We ran r2SCAN-D4/SMD//B3LYP-D4 on the aqueous cleavage of the Ga-As bond of Ga(OH)2(H2O)-AsH2 (a cluster model of GaAs) by H3PO4 (no further explicit waters, etchant at 1 mol/L, a path on which the metal first binds the new group) (remark: this method missed its lab check; includes the metal's uptake of water; the metal may hold too few waters) and found that its Gibbs energy of the reactant complex relative to the separated reactants (25 °C) is -41.3 kJ/mol, its Gibbs energy of the first transition state relative to the separated reactants (Ga-O forms, 25 °C) is -6.6 kJ/mol, its Gibbs energy of the first intermediate relative to the separated reactants (with the bond whole and a new group other than water on the metal, 25 °C) is -57.5 kJ/mol, its Gibbs energy of the second transition state relative to the separated reactants (3 H transfers, 25 °C) is 3.4 kJ/mol, its Gibbs energy of the second intermediate relative to the separated reactants (with the bond whole and a new group other than water on the metal, 25 °C) is -29.9 kJ/mol and its Gibbs energy of the product complex relative to the separated reactants (25 °C) is -22.5 kJ/mol. When polar orthorhombic (Pca21) Hf0.5Zr0.5O2 ((001) film at +2% biaxial strain, one quasi-random Hf16Zr16O64 cell) is calculated with r2SCAN+rVV10, the mean Born effective charge of Hf is 5.24 e, the mean Born effective charge of Zr is 5.32 e and the mean Born effective charge of O is -2.64 e. We ran transition-state theory on r2SCAN+rVV10 on the reaction O-H* + MoOCl4 → O-MoCl4(OH)* (addition across a double bond) on hydroxylated (101) surface of α-cristobalite SiO₂, 4.9 OH nm⁻², all single silanols (1.63 nm² surface cell) (remark: not checked against measurements; a higher saddle may lie on the way) and found that its log10 of the rate constant of crossing the barrier in s⁻¹ (from the adsorbed state, 300 °C) is 3.0 and its log10 of the rate constant of crossing the barrier in s⁻¹ (from the adsorbed state, 400 °C) is 4.4. When In-doped wurtzite Ga₀.₇₅Sc₀.₂₅N with In on 16.7% of cation sites (0 GPa, Ga₂₈Sc₁₂In₈N₄₈ quasirandom supercell, single configuration) is calculated with GGA-PBEsol (remark: not checked against measurements), the lattice constant a is 3.324 Å and the lattice constant c is 5.292 Å. When a freestanding ZrO₂ membrane with (100) faces and 6 cation layers, derived from the polar oIII polymorph (Pca2_1) (polar axis ∥ c, 1 O removed and 1 NH put in instead at each surface of a 26 Å² cell) is calculated with PBEsol on r2SCAN+rVV10 geometries (remark: not checked against measurements), the surface energy (mean of both faces, relative to the crystal and free NH3 and H2O at 0 K) is 2.11 J/m², the energy relative to the bulk monoclinic (P21/c) phase and free NH3 and H2O at 0 K is 617.0 meV per cation, the energy of the crystal that it was cut from relative to the bulk monoclinic (P21/c) phase is 52.3 meV per cation and the energy change from the bare film (per O replaced by NH, taking up NH3 and giving off H2O, negative if favorable) is 1.048 eV. When wurtzite AlN with Li on 12.5% of the cation sites and Si on 25% of the cation sites (stress-free, one quasi-random Al30Si12Li6N48 cell) is calculated with GGA-PBEsol (remark: the same calculation in r2SCAN+rVV10 missed its lab check), the optical permittivity perpendicular to c is 4.62 and the optical permittivity along c is 4.86. We ran a collision-limit estimate on ωB97M(2)//PBE0-D3(BJ) on the gas-phase reaction MoOBr3 → MoOBr2 + Br (remark: not checked against measurements) and found that its log10 of an upper bound on the high-pressure rate constant in s⁻¹ (200 °C) is -13.4, its log10 of an upper bound on the high-pressure rate constant in s⁻¹ (300 °C) is -8.2 and its log10 of an upper bound on the high-pressure rate constant in s⁻¹ (400 °C) is -4.5. When a Ga atom (bonded to 5 O at 1.86 to 2.07 Å) in amorphous In-Ga-Zn-O (In:Ga:Zn = 1:3:2) (sample 2, generated by quenching, no defect introduced) is calculated with LAK on r2SCAN geometries (remark: such values missed their lab check; a learned potential made the glass), the quadrupole coupling C_Q of ⁷¹Ga is 11.4 MHz. When a two-atom system of uncharged H and Ga in free space (lowest state found, E(AB) − E(A) − E(B)) is calculated with scalar-relativistic PBE0 (remark: not checked against measurements), the interaction energy (0.6 Å apart) is 40.07 eV, the interaction energy (0.7 Å apart) is 24.01 eV, the interaction energy (0.8 Å apart) is 14.05 eV, the interaction energy (0.9 Å apart) is 7.702 eV, the interaction energy (1 Å apart) is 3.613 eV and the interaction energy (1.1 Å apart) is 0.988 eV. When a freestanding rutile-type SnO₂ (P42/mnm) nanosheet with (101) faces and a thickness of 6 cation layers (adsorbate density 3 HF/27 Å² on each face) is calculated with r2SCAN+rVV10 (remark: not checked against measurements), the surface stress along the cell's 4.75 Å edge (positive if tensile) is -0.70 N/m, the surface stress perpendicular to the cell's 4.75 Å edge (positive if tensile) is -0.75 N/m and the magnitude of the shear surface stress along the cell's 4.75 Å edge is 0.00 N/m. When the reaction TaBr5(g) + 7 SiH2Cl2(g) → TaSi2(s) + 5/2 SiHCl3(g) + 5/2 SiH2Br2(g) + 13/2 HCl(g) is calculated with r2SCAN+rVV10//rev-vdW-DF2 (remark: this method missed its lab check, putting depositions too far uphill), the electronic reaction energy is 3.65 eV, the reaction free energy with each gas at 1 bar (200 °C) is 1.60 eV, the reaction free energy with each gas at 1 bar (300 °C) is 1.20 eV and the reaction free energy with each gas at 1 bar (400 °C) is 0.80 eV. We ran ωB97M-V//ωB97X-D3(BJ) on the gas-phase dissociation AlH2(OMe)⁺ → AlH(OMe)⁺ + H (remark: not checked against measurements) and found that its dissociation energy at 0 K is 0.56 eV.